Task: estimate the LAK on r2SCAN geometries result for an O atom (bonded to 3 In at 2.04 to 2.19 Å) in low-density amorphous InGaZnO4 (5.53 g/cm³) (quenched structure 3, no defects) (remark: such values missed their lab check; a learned potential made the glass).
Answer: ¹⁷O quadrupole coupling C_Q (eQV_zz/h) 4.61 MHz